At the PBEsol level, ordered GeS0.5Se1.5 (space group C2) ((001) biaxial strain, ε = -1.2%) shows a hole mass (harmonic mean over directions) of 0.441 m_e, an energy relative to the unstrained cell of 0.974 meV/atom and a mean in-plane stress, positive in tension of -0.459 GPa.

According to PBE, ZrHf2Sr3O9 (space group P-3m1) (remark: doubtful) has a hole mass (harmonic mean over directions) of 1.206 m_e.

According to PBEsol, BaSi2O5 (barium disilicate) (space group C2/m) has a hole mass (harmonic mean over directions) of 2.198 m_e.

At the PW91 level, Sn3HfS8 (space group R-3m) shows a hole mass (harmonic mean over directions) of 1.046 m_e.

According to PBE, SnMg4O5 (space group R-3m) has a hole mass (harmonic mean over directions) of 1.862 m_e.

According to rSCAN, In2Ga2P3As (space group R3m) has a hole mass (harmonic mean over directions) of 0.177 m_e.

According to WC, ordered CdS0.5Se0.5 (space group R3m) has a hole mass (harmonic mean over directions) of 0.183 m_e.

At the PBEsol level, ordered Sn0.2Si0.8C (space group R3m) ((11-20) plane strained biaxially by +3.6%, remaining dimensions unchanged) shows a hole mass (harmonic mean over directions) of 0.565 m_e, an energy relative to the unstrained cell of 43.92 meV/atom and a mean in-plane stress, positive in tension of 15.99 GPa.